First-principles data

Compound	Space group	System	Method	Remark	Result
fivefold-coordinated site on GaF₃(011̄2)	-	reaction Ga(NMe2)3* → Ga vacancy + Ga(NMe2)3(g) at a top Ga atom (originally bonded to 5 F), simulation cell with a 2.01 nm² cross-section parallel to the surface	HSE06-D3(BJ)//r2SCAN+rVV10	not checked against measurements; a state may be metastable	E_des of the etch product 4.58 eV
aqueous-phase Si–N bond breaking by HCl in silicon nitride modeled by the SiF₃-N(SiH₃)₂ cluster	-	3 additional explicit water molecules, 1 M preassociated etchant, alternative associative pathway, not the lowest path found	r2SCAN-D4/SMD//B3LYP-D4	this method missed its lab check; ωB97M-V's Si-N barriers are far below those from measured etch rates	Δ‡G at 25 °C (greatest increase from the reactants or any preceding local minimum) 49.7 kJ/mol
CaIr2B2	Fddd	r2SCAN structure, axes a < b < c	r2SCAN + Boltzmann transport with a constant relaxation time	this method missed its lab check on Hall coefficients for a constant mean free path; the mean Hall coefficient's sign depends on the scattering that is assumed; so anisotropic that a polycrystal's value can lie far from the mean	ordinary low-field Hall coefficient R_H for B ∥ a at 295 K (negative for electrons) 9.87 ×10⁻¹⁰ m³/C; ordinary R_H (B ∥ b, B → 0, 295 K) 0.849 ×10⁻¹⁰ m³/C; low-field ordinary Hall coeff. (295 K, B ∥ c, n-type negative) -14.0 ×10⁻¹⁰ m³/C; direction-averaged ordinary low-field Hall coefficient R_H at 295 K (negative for electrons) -1.08 ×10⁻¹⁰ m³/C
gaseous Ga(vinyl)Cl2	-	-	PBE0-D3(BJ)	-	dipole moment 3.02 D; HOMO energy, E_HOMO -8.79 eV; calculated HOMO/LUMO gap, ΔE_H-L 6.89 eV; zero-point correction 117.5 kJ/mol; absolute entropy at 298 K (standard state) 362 J/(mol K); harmonic frequency of the mode with the highest IR intensity 436 cm⁻¹
gas-phase reaction Fe(CO)4(NMe3) → Fe(CO)4 + NMe3	-	-	PBE0-D3(BJ)	this method missed its lab check; a ground state's spin is unsure	bond dissociation energy at 298 K (as an enthalpy) 100.1 kJ/mol; reaction entropy at 298 K and 1 bar 210 J/(mol K)
BPSG dielectric containing three boron and two phosphorus atoms per 14 silicon atoms (represented by Si₂₈B₆P₄O₇₅)	-	reaction P-O + H2O → P-OH + H-O of one molecule with one P-O bond, one scissile bond (1.57 Å, chosen for a low TS), attacked P center bound to 4 O, leaving-group O to 1 P and 1 Si at 128° to the scissile bond	PBE0-D3(BJ) on r2SCAN+rVV10 geometries	the glass is a bond-switching model; the highest of 2 saddles; the H passes by way of another atom; a higher saddle may lie on the way	calculated E_g(Γ) at the transition state 7.33 eV
monoclinic ZrO₂(1̄11), hydroxylated (4.5 bridging OH per nm²)	-	MoO2Cl2 adsorbed on a full inhibitor layer of (dimethylamino)trimethylsilane (bound by SiMe3(NMe2) + H* → SiC3H9* + C2H7N; 3.0 per nm²), less one molecule per cell,, 1.33 nm² surface unit cell, gas-phase pressure of 10 Pa	transition-state theory on optB88-vdW//r2SCAN+rVV10	not checked against measurements; with estimated vibrations	log₁₀ of the equilibrium fractional surface coverage of the undissociated molecule at 400 °C, reactions excluded -0.7
diffusion of the Ru self-interstitial along the Σ7 (321)[-111] symmetric tilt grain boundary in CsCl-type RuAl	-	-	GGA-PBEsol	not checked against measurements	segregation energy of the defect from the RuAl lattice interior (negative = trapped at the boundary) -3.64 eV
hydrogen–chromium neutral-atom pair in isolation	-	state: lowest found, energy reference: free atoms	scalar-relativistic CCSD(T)	not checked against measurements	interaction energy at a separation of 0.8 Å 12.89 eV; interaction energy at a separation of 0.9 Å 7.353 eV; interaction energy at a separation of 1 Å 3.737 eV; interaction energy at a separation of 1.1 Å 1.350 eV; interaction energy at a separation of 1.2 Å -0.207 eV; interaction energy at a separation of 1.3 Å -1.186 eV
bare TiN(100) surface	-	reaction [CH3O]* + RuCp2 → C5H5* + [CH3O]Ru(C5H5)* (RuCp2 = bis(cyclopentadienyl)ruthenium) at a full inhibitor layer of trimethoxy(propyl)silane (bound by Si(nPr)(OMe)3 → SiC5H13O2* + CH3O*; 1.7 per nm²), less one molecule per cell,, cell footprint 1.78 nm²	optB88-vdW//r2SCAN+rVV10	not checked against measurements; from a constrained structure, not a true saddle; the constraint may raise the top	apparent barrier (transition state vs. separated reactants) 2.65 eV; activation energy from the adsorbed state 3.68 eV
diamond cubic Si	Fd3̄m	copper interstitial, 1E20 defects/cc, defect charge +1, free-carrier scattering off	PBEsol (partly with r2SCAN force constants) + T-matrix and Boltzmann transport	the same calculation in r2SCAN missed its lab check on dopants that give free carriers	lattice thermal conductivity reduction at room temperature 50 %; additional thermal resistivity at room temperature 7.5 m K/kW
NiAl	Pm-3m	free-standing 0.65 nm diameter [111] nanowire, 14 atoms per repeat, as Al7Ni7	PBEsol on rescaled r2SCAN geometries	this method missed its lab check on elements' work functions	workfunction ϕ 4.43 eV
clean W(110) surface	-	reaction HfCp(NMe2)3 → Hf(C5H5)(NMe2)2* + NMe2* (HfCp(NMe2)3 = (cyclopentadienyl)tris(dimethylamido)hafnium) at a full inhibitor layer of bis(dimethylamino)dimethylsilane (bound by SiMe2(NMe2)2 → SiC4H12N* + C2H6N*; 1.3 per nm²), cell footprint 1.48 nm²	rev-vdW-DF2//r2SCAN+rVV10	not checked against measurements; the inhibitors move aside, over an unknown barrier	final-state energy with products adsorbed, relative to reactants at infinite separation 1.33 eV
In	I4/mmm	body-centred tetragonal structure, in tension along [001], other stresses relaxed	r²SCAN	in r2SCAN the structure is unstable, or nearly so, even before it's strained	ΔV/V_0 at 30% tensile strain 14.0 %; ΔV/V_0 at 32.5% tensile strain 15.8 %; ΔV/V_0 at 35% tensile strain 17.6 %; ΔV/V_0 at 37.5% tensile strain 19.5 %; ΔV/V_0 at 40% tensile strain 21.4 %; ΔV/V_0 at 42.5% tensile strain 23.3 %
m-HfO₂	-	substitutional technetium impurity at the hafnium site, μ_tot(q = -2) = 1 μB, μ_tot(q = -3) = 0 μB	r²SCAN	one charge is never the lowest (negative U); a lower electronic state was found; the host also self-traps holes; such energies were too low in their lab check	vertical PL energy, valence band hole captured by the defect at q = -3 3.11 eV
amorphous InGaZnO4	-	O atom (neighbours In at 2.11 Å (which has 5 O), In at 2.12 Å (5 O), In at 2.13 Å (5 O); 2.77 Å from the defect) at an O vacancy holding one H (charge +1; as H on metal; the missing O was bonded to 1 In, 1 Ga and 1 Zn; nearest metals Ga at 2.0 Å, Zn at 2.0 Å, In at 2.5 Å, Zn at 3.2 Å and In at 3.4 Å)	LAK on r2SCAN geometries	such values missed their lab check; a learned potential made the glass	¹⁷O quadrupolar coupling constant C_Q 5.41 MHz; asymmetry parameter of the nuclear quadrupole interaction 0.44
OH-terminated amorphous SiO₂ (4.1 OH nm⁻²)	-	tetrakis(dimethylamido)hafnium adsorbed on a full inhibitor layer of butanoic acid (bound by nPrCOOH + OH* → C4H7O2* + H2O; 3.4 per nm²), less one molecule per cell,, cell footprint 1.45 nm²	r2SCAN+rVV10	one patch of a glass that a learned potential made; the slab has a lower form	minimum N(molecule)–H(surface) distance 1.58 Å; shortest hafnium–oxygen distance, from the molecule to an inhibitor 2.43 Å; Δz of the precursor's Hf from the undisturbed layer's top heavy atom, positive above it -1.6 Å; Bader charge of the adsorbate 0.12 e
amorphous In-Zn oxide (In:Zn = 1:1)	-	O atom (bonded to 1 In and 2 Zn at 1.87 to 2.10 Å), defect-free, quenched sample 4	LAK on r2SCAN geometries	such values missed their lab check; a learned potential made the glass	¹⁷O quadrupolar coupling constant C_Q 3.86 MHz
SnO⁺ formation from gas-phase SnO₂ (e⁻ + SnO₂ → SnO⁺ + O + 2e⁻)	-	-	CCSD(T)//ωB97X-D3(BJ)	not checked against measurements; a large triples correction	thermodynamic threshold energy at 0 K 12.22 eV
benzene adsorbed on bare Cu(111)	-	non-dissociative adsorption, θ = 1.14 nm⁻²	r2SCAN+rVV10	-	shortest adsorbate–surface C–Cu distance 2.65 Å
non-crystalline Ga₂O₃	-	O atom (neighbours Ga at 1.82 Å (which has 3 O), Ga at 1.85 Å (5 O), Ga at 2.06 Å (5 O); 3.77 Å from the defect) at interstitial H (charge 0; as a hydroxyl; nearest metals Ga at 2.4 Å, Ga at 2.6 Å, Ga at 2.6 Å, Ga at 3.2 Å and Ga at 3.2 Å)	r²SCAN	not checked against measurements; a learned potential made the glass; this form is never the stable one in HSE06	¹⁷O isotropic hyperfine coupling constant -68.2 MHz; smallest-magnitude ¹⁷O A-tensor principal component -58.1 MHz; intermediate-magnitude principal value of the ¹⁷O hyperfine tensor -58.4 MHz; largest-magnitude ¹⁷O A-tensor principal component -88.0 MHz
Pb(HO₂)(H₂O)₄+ + HO₂- = Pb(HO₂)(H₂O₂)(OH) + 3 H₂O (in aqueous solution)	-	ligand, in any protonation state: peroxide	r2SCAN-D4/SMD//B3LYP-D4 with no outer waters	the same calculation in ωB97M-V/SMD missed its lab check; the method's mean absolute error on like measurements is 8.8 log units	log10 of the complex formation constant at 25 °C 12.3
RP-structured Sr₃Hf₂O₇	-	(001) film at +2% biaxial strain, space group Cmc21, the ideal Ruddlesden-Popper cell's axes a ≤ b, single domain at 0 K and fixed strain	GGA-PBEsol	not checked against measurements; the cell is polar, so this may be a frozen ferroelectric's response	directionally averaged static relative permittivity ε_r 31.4; static out-of-plane permittivity 16.7; static κ along the a axis 38.8; static ε_r along b 38.8; c-axis static κ 16.7
substitutional Zr–Se vacancy complex, with Zr at the W site, in freestanding monolayer 2H-WSe₂	-	-	HSE	such values missed their lab check	(-2/-1) level relative to the valence band maximum 1.56 eV; (-2/-1) level's depth below the conduction band minimum 0.52 eV; ε(-1/-2) − E_vac -3.92 eV
Mn substituting for Ti at the (011) twin boundary in C54 TiSi2	-	0.88 solute atoms per nm², with a the shortest axis and c the longest	r2SCAN + Landauer transport	this method missed its lab check on pure metals' clean boundaries; the solute hardly binds there; the solute's site lies off the boundary plane; what a magnetic solute adds depends strongly on the functional; the functionals differ on the solute's moment; may not be converged	RA_doped − RA_clean 0.287 fΩ m²; resistance-area product 1.11 fΩ m²; average reflection probability R 40.5 %; area-normalised Landauer conductance, G/A 0.3640 ×10¹⁵ S/m²
loss of one Cl atom from adsorbed Al(C₂H₅)₂Cl to the Al/Co-terminated CoAl(110) surface, leaving Al(C₂H₅)₂* and Cl*	-	-	r2SCAN+rVV10//rev-vdW-DF2	the same calculation in rev-vdW-DF2 missed its lab check; the slab's lower magnetic state isn't used	forward barrier E_a,fwd, referenced to the adsorbed reactant 0.06 eV; apparent activation energy relative to the gas-phase reactant -1.93 eV
polar Pca2₁ phase of Hf₀.₅Zr₀.₅O₂ with 3.12 cat.% Mg and compensating vacancies on 1.56% of O sites	-	uniform switching through the tetragonal structure, (111) film, ε_biax = -1%, one quasirandom Zr₁₆Hf₁₅MgO₆₃ cell	HSE06 on r2SCAN+rVV10 geometries	not checked against measurements	polarization switching barrier 48.1 meV per formula unit
polar Pca2₁ phase of Hf₀.₅Zr₀.₅O₂ with 3.12 cat.% Ca and compensating vacancies on 1.56% of O sites	-	uniform switching through the tetragonal structure, (001) film, ε_biax = -1%, one quasirandom Zr₁₆Hf₁₅CaO₆₃ cell	HSE06 on r2SCAN+rVV10 geometries	-	calculated E_gap (at the transition state) 5.5 eV
the second transition state in the aqueous cleavage of the Si-O bond of Si(OH)2F-OSiH3 (a cluster model of SiO2) by H2O2 (keeping its O-O bond)	-	3 further explicit waters, etchant at 1 mol/L, associative path; at this point: H transfer	B3LYP-D4/C-PCM	-	Si-O bond distance (bond to the leaving group) 1.843 Å; magnitude of the imaginary wavenumber 546 cm⁻¹
argon–cesium neutral-atom pair in isolation	-	lowest electronic state found, head-on collision, vs. center-of-mass energy	scalar-relativistic ωB97M-V	not checked against measurements	r_min(E = 1000 eV) 0.601 Å; r_min(E = 3000 eV) 0.4078 Å
intermediate in the aqueous cleavage of the Si-H bond of Si(GeH3)2(OH)-H (a cluster model of SiGe) by HF2⁻	-	3 further explicit waters, etchant at 1 mol/L, associative path; at this point: adduct	ωB97M-V/SMD//B3LYP-D4	-	Wiberg bond index (WBI) for the Si-H bond to the departing group 0.90; IAO net charge q(Si) of the central atom 0.85 e; charge of the departing H atom in the intrinsic atomic orbital basis -0.18 e; Si–F Wiberg index for the newly created bond 0.41
AlSb	F-43m	Zr on Al's site at the intrinsic stacking fault on (111), charge +1	HSE06 on r2SCAN geometries (VASP)	not checked against measurements; uncertain by about 0.005 eV from the potential step across the fault	dopant segregation energy at the site closest to the fault plane, taken from the side of the polar fault with the lower dopant energy, negative values meaning segregation is favored -0.090 eV